Simulation summary

hydroxylated α-Al2O3(1-102), with 4.1 terminal OH and 4.1 bridging OH per nm², after replacing 5.8 OH per nm² by Cl, reaction OH(surface) + HCl(g) → Cl(surface) + H2O(g), 1.22 nm² surface cell by HSE06//r2SCAN+rVV10 (remark: not checked against measurements; a rebuilt layer, which a real surface needn't reach; the starting surface has a lower form) -> mean differential reaction energy over the coverage step from 2.5 per nm² to this coverage 0.39 eV
O-site Cl in amorphous In-Ga mixed oxide ([In]:[Ga] = 1:1), O site originally coordinated by two Ga at 1.84 and 1.84 Å and one In at 2.18 Å by HSE06 (relaxed in HSE06) (remark: a learned potential made the glass; not checked against measurements; one site in one model) -> Fermi level, counted upwards from the conduction band minimum, at which the ion takes two electrons and parts into a neutral O vacancy and a distant ion (charge +1) 0.81 eV
Be-substituted AlSb (F-43m, Al-site dopant fraction 6.25%, dopant concentration 1.1×10²¹ cm⁻³), ordered neutral dopants, lattice constants fixed at pristine r2SCAN+rVV10 values by DFT (r2SCAN) (remark: the same calculation in HSE06 missed its lab check) -> Δm*<sub>opt</sub>/m*<sub>opt</sub> due to SOC (undoped host, rigid bands, same p) 28 %
m-zirconia, Zr-site Co, charge +2, spin 5/2, about C1 symmetry, nucleus: O with 1 Co at 2.18 Å and 2 Zr at 2.25 to 2.30 Å, 2.18 Å from the atom with the most spin by DD-PBE0 on HSE06 geometries (remark: a lower, rearranged state exists; the ground state is unsure) -> ¹⁷O Fermi contact term -19.3 MHz, anisotropic part b of the ¹⁷O hyperfine interaction (A∥ = a<sub>iso</sub> + 2b) -23.8 MHz, ¹⁷O nuclear quadrupole coupling e²Qq/h -14.0 MHz, net unpaired spin inside the atomic Voronoi polyhedron 0.973 electrons
aqueous Hf-O scission with OH⁻ as the etching species (HfF<sub>3</sub>-OHf(OH)<sub>3</sub> cluster for HfO<sub>2</sub>), 3 additional explicit water molecules, 1 M etchant, hydrolysis by PBE0-D3(BJ)/SMD//B3LYP-D4 (remark: this method missed its lab check; the change with temperature is unreliable; the metal has fewer neighbors than in many solids, so may react far more easily than its film; the metal may hold too few waters; ωB97M-V's barriers on metals are below measured ones; forms with a further bridge, which can be much lower, were left out) -> log10 of the per-bond transition state theory rate in s⁻¹ at 80 °C in 1 M etchant 3.7
the reaction Al(CH3)2Cl* → Al(CH3)Cl* + CH3* on Al-terminated Al3Ta(110) precovered with 3.6 N(CH3)2 per nm², 1.4 nm² cell by optB88-vdW//rev-vdW-DF2 (remark: the same calculation in rev-vdW-DF2 missed its lab check on clean surfaces' barriers; the layer rearranges into a higher form than its reference, and a lower one may exist) -> transition-state energy relative to the adsorbed reactant 0.54 eV, E<sub>TS</sub> − E(gas-phase reactant) -0.17 eV
adsorbate-free InSb(110), neutral Sn atom on In's site, 1.80 nm² surface cell by r2SCAN+rVV10 -> Bader charge of the Sn atom in the top atomic layer 0.29 e, QTAIM charge of the Sn atom in the second atomic layer 0.37 e, net atomic charge of Sn from Bader analysis, third layer 0.39 e, net Bader charge of the tin atom in the fourth atomic layer 0.40 e, Bader partial charge on tin in the 6th atomic layer 0.40 e
IGZO (InGaZnO<sub>4</sub>), O primary knock-on atom (PKA), layered, Ga/Zn-ordered structure, axes b < a < c, bonded to 3 In and 1 Zn, 182-atom cell at 0 K, kicked along [0.54 -0.85 1], 38° from pointing at a bonded neighbour, on a line that passes 0.7 Å from the O atom 4.7 Å ahead, one trajectory after a recoil of 18.8 eV by PBEsol on r2SCAN geometries (remark: not checked against measurements; may be off, as a trajectory didn't conserve energy well) -> trajectory's peak potential energy above that of the defect-free crystal 13.46 eV